(112) Fe₃GaB₄ surface [Pmmm, orthorhombic]; DFT (r2SCAN); surface formation energy: 1.54 J m⁻²
AgCu2Ga3O6 [P-3m1]; DD-r2SCANH with spin-orbit coupling; smallest vertical gap relative to the band gap Eg, both from DD-r2SCANH: 1.28 eV
Ba₂Nd₂Cd₂H [I4/mmm, tetragonal]; r2SCAN+rVV10; shear modulus G: 14 GPa; modulus of elasticity: 37 GPa
LaInSb [P4/nmm]; a learned potential, on slabs that it relaxed and DFT didn't; ⟨γ⟩_Wulff (MLIP-relaxed slabs, not DFT-relaxed): 0.58 J m⁻²; area fraction of the dominant facet family in the Wulff shape (MLIP-relaxed slabs, no DFT relaxation): 53 %; Wulff shape flatness (MLIP-relaxed slabs, no DFT relaxation): 1.31; Wulff shape elongation (MLIP-relaxed slabs, no DFT relaxation): 1; Wulff shape sphericity (MLIP-relaxed slabs, no DFT relaxation): 0.83